Calculated properties

r2SCAN+rVV10 gives a gain peak (mostly the symmetric C-H stretch of CH2 bonded to C and Mo) in the infrared difference spectrum (after less before, reacting groups only, field normal to the surface, 20 cm-1 line width) of the step O-MoCl4* + AlEt3 → O-MoEtCl3* + AlEt2Cl (earlier: MoCl5 binds at O-H and loses Cl as HCl) on low-cristobalite SiO$_2$(101) (single-silanol coverage: 4.9 nm⁻²) (supercell cross-section 1.6 nm²) (remark: not checked against measurements; the product may have lower forms) an IR intensity gained per cell (single-line equivalent at equal height) of 2.2 km/mol.